Calculated properties

DFT (PBEsol) predicts that AuSbF<sub>6</sub> (R-3) has an atomic volume of 17 Å3/atom.
HSE06 hybrid DFT predicts that ordered Cd<sub>0.25</sub>Hg<sub>0.25</sub>Zn<sub>0.5</sub>Se (P3m1) ([11-20], [1-100] shear strain component = +4.5%) has a computed E<sub>g</sub> (direct) of 0.971 eV, an elastic strain energy of 3.153 meV atom⁻¹ and a τ of 0.856 GPa.